DFT results

We ran r²SCAN-L on hexagonal Ba1 Cl1 F1 in P-6m2 and found that its calculated minimum vertical band gap is 5.183 eV. We ran vdW-DF on L21 NbFe2Al (+2% biaxial (110) strain at constant perpendicular cell length) and found that its E_strain is 14.04 meV atom⁻¹ and its mean biaxial stress (tension positive) is 8.137 GPa. We ran HSE06 on AgAlSe2 in P3m1 (+1% uniaxial strain along [1-100]) and found that its lattice parameter a is 3.745 angstrom, its cell length c is 7.131 angstrom, its density is 5.652 g/cm³, its mean NN distance is 2.546 angstrom, its distance from selenium to the closest atom in its first coordination shell is 2.515 angstrom and its longest Se bond length in the first coordination shell is 2.819 angstrom. When unstrained AgAlSe2 (chalcopyrite, I-42d) is measured, the density is 5.07 g/cm³ (X-ray). When tetragonal Al1 Cu1 Ru2 in I4/mmm (keeping the Pt2CuAl lattice) is calculated with HSE06, the DOS near E_F (about ±0.2 eV) is 1.040 states/eV per atom and the mean Fermi speed is 3.966 10⁵ m/s. When HfTiCN in P-6m2 is calculated with GGA-PBEsol, the formation enthalpy is -1.2 eV/atom. When rhombohedral Ba1 Bi1 O6 Sr1 V1 in R3 is calculated with r²SCAN, the calculated minimum vertical band gap is 2.044 eV. When tetragonal Co1 In3 Ni2 in P4/mmm is calculated with LAK, the net magnetic moment μ is 0.3 Bohr magnetons per atom. We ran r²SCAN on orthorhombic F7 K1 Y2 in Cmmm (remark: without LO-TO splitting) and found that its highest phonon wavenumber at q = 0 (without LO–TO splitting) is 517 1/cm. We ran r²SCAN+D3(BJ)-ATM on Y2Ge2O7 in P21/m and found that its formation enthalpy is -2.8 eV/atom. When tetragonal Hf1 Nb2 Pt1 in P42/mmc (keeping the TiNb2Pt lattice) is calculated with LDA, the DOS near E_F (about ±0.2 eV) is 0.662 states/eV per atom. We ran GGA-PBEsol on hcp Ru (uniaxially strained by +1.5% along [11-20]) (remark: without LO-TO splitting) and found that its highest phonon wavenumber at q = 0 (without LO–TO splitting) is 265 1/cm. When cubic Hf1 Ru2 Zr1 in Fm-3m is calculated with HISS, the volume per atom is 17 Å³/atom. When tetragonal Co2 Fe1 Sb1 in I4/mmm is calculated with GGA-PBEsol, the longitudinal wave speed c_L in a polycrystal is 5.205 km/s, the transverse acoustic velocity v_T in polycrystalline form is 2.512 km/s and the Debye temperature (elastic) is 360.9 K. When tetragonal Sb1 Ta1 Ti1 in I4/mmm is calculated with WC, the DOS near E_F (about ±0.2 eV) is 0.640 states/eV per atom. When tetragonal C4 Si3 Ti1 in P-4m2 is calculated with GFN1-xTB (tight binding), the C13 is 133.3 GPa, the C33 is 259.0 GPa, the C44 is 83.76 GPa, the isotropic Poisson ratio (VRH) is 0.299, the longitudinal wave speed c_L in a polycrystal is 9.513 km/s and the transverse acoustic velocity v_T in polycrystalline form is 5.092 km/s. When Sr2Au3Ge in R-3m is calculated with r²SCAN-L, the volume per atom is 23 Å³/atom. We ran TASK on rhombohedral Al3 Ga1 In1 N5 in R3m (+1.5% isotropic strain within the (0001) plane) and found that its calculated minimum vertical band gap is 2.355 eV. When monoclinic Ag1 O2 S2 V1 Zn1 in C2 is calculated with r²SCAN, the electron effective mass m* is 1.30 m₀. We ran r²SCAN on Hf2S in P63/mmc and found that its volume per atom is 19 Å³/atom. We ran LDA on tetragonal Ag1 In3 P2 Se2 in P-4m2 and found that its formation enthalpy is -0.3 eV/atom. When tetragonal Al1 Pt1 Ru1 Ti1 in P4mm is calculated with r²SCAN, the B_0 is 218 GPa. When monoclinic In2 Na2 S3 Se1 in C2 is calculated with rev-vdW-DF2 (remark: doubtful: it includes the strain energy of another functional's geometry), the formation enthalpy is -0.9 eV/atom. When FeCN2 in P-6m2 is calculated with AM05, the DOS near E_F (about ±0.4 eV) is 0.487 states/eV per atom and the maximum local spin moment is 3.281 μ_B. We ran GGA-PBEsol on rhombohedral Cu3 Ge1 Zn2 in R-3m and found that its out-of-plane (c-axis) ρλ product is 10.69 10⁻¹⁶ Ω m². We ran GGA-PBEsol on tetragonal Cd2 S1 Te1 in I41/amd and found that its DOS near E_F (about ±0.4 eV) is 0.315 states/eV per atom and its maximum zone-centre phonon frequency ω_max of the modelled cell is 256.2 1/cm. We ran r²SCAN on orthorhombic Ga2 In5 P7 in Imm2 and found that its formation enthalpy is -0.4 eV/atom. When hexagonal Hf1 Mo1 N2 in P-6 is calculated with GGA-PBEsol, the volume per atom is 11 Å³/atom. When orthorhombic Cu1 Ir1 Mo2 in Fmmm is calculated with GGA-PBEsol, the volume per atom is 14 Å³/atom. We ran r²SCAN on MgPbTi2O6 in Pmm2 (remark: doubtful) and found that its m_h* (harmonic average over directions) is 1.652 m₀. When CaAgSeCl in R-3m is calculated with HSEsol, the calculated minimum vertical band gap is 2.485 eV. When rhombohedral Ba1 Ir2 Ru1 in R3m is calculated with HSE06, the formation enthalpy is 0.1 eV/atom. We ran r²SCAN on WGe2 in I4/mmm (+2% biaxial strain in the (001) plane) and found that its DOS near E_F (about ±0.2 eV) is 0.186 states/eV per atom, its mean Fermi speed is 4.369 10⁵ m/s, its E_strain is 15.27 meV atom⁻¹ and its mean biaxial stress (tension positive) is 7.887 GPa.